## Ga2GeS (I-42d)
r²SCAN results
lattice constant a: 5.583 Å
lattice constant c: 11.33 Å
density: 4.592 g/cm³
mean distance to the nearest neighbour: 2.420 Å
shortest distance between two atoms: 2.410 Å

## AuCu3-type USn3, (111) surface plane, 7.9 Å slab
HSE results
remark: not the ground state; doubtful
density of states within about 0.2 eV of the Fermi level: 0.476 states/eV per atom

## P2WO8 (P-3m1, no. 164)
GGA-PBEsol results
remark: doubtful: it includes the strain energy of another functional's geometry
formation energy: -2.04 eV per atom

## CaLa2ZrO6 (R-3, no. 148), (11-20) surface plane, 6.0 Å slab
HISS+SOC results
electron affinity: 1.43 eV

## Pd6Cu2Ge (P-62m, no. 189)
MACE-MPA-0 (machine-learned potential) results
formation energy: -0.21 eV per atom

## LaYCN2O2 (P3m1, no. 156), neutral vacant La site, simulation box of 28 atoms
r²SCAN results
net spin moment of the cell: 3 μB
largest spin moment on one atom: 0.749 μB

## MgZn5S4Se2 (P3m1, no. 156), Sb at the Se position (next to 3 Mg and 1 Zn), 1 out of 6
RS-DDH results
remark: doubtful: a hybrid seldom loses a moment, so this one has probably kept a false state from its start
theoretical widest gap near the Fermi level: 0.997 eV
theoretical gap between filled and empty levels: 0.000 eV
net spin moment of the cell: 0.000 μB
largest spin moment on one atom: 0.000 μB

## CrPdAs (P-62m), P substituting for As (next to 6 Cr and 3 Pd), 16.7% P
GGA-PBEsol results
density of states within about 0.4 eV of the Fermi level: 0.695 states/eV per atom
spin polarisation near the Fermi level: 28.72 %
net spin moment of the cell: 16.03 μB
largest spin moment on one atom: 2.443 μB

## PtNiAl2 (Fm-3m, no. 225), (110) surface plane, 10.5 Å slab
DFT-LDA results
density of states within about 0.2 eV of the Fermi level: 0.462 states/eV per atom

## Ti4FeZn (P4/mmm), (110) surface, 4.2 Å film
GGA-PBEsol results
magnetic moment: 0.25 μB per atom

## LaTi2Ir2 (I4/mmm, no. 139)
r2SCAN+SOC results
density of states within about 0.4 eV of the Fermi level: 0.838 states/eV per atom

## Ti2Al (P-62m, no. 189)
GGA-PBEsol results
density of states within about 0.4 eV of the Fermi level: 0.877 states/eV per atom